According to r2SCAN-L, tetragonal BaInGa3 intermetallic [#119] ((001) in-plane biaxial strain of +2%) has a volume of 25.1 Å3/atom.
According to PBEsol, triclinic zinc cadmium aluminum selenide (ZnCd2Al2Se6) [#1] has a lowest optical phonon frequency at Γ (imaginary shown as negative) of 42.83 cm^-1, a mean high-frequency relative permittivity of 6.617 and a long-wavelength refractive index n∞ averaged over polarisation directions of 2.572.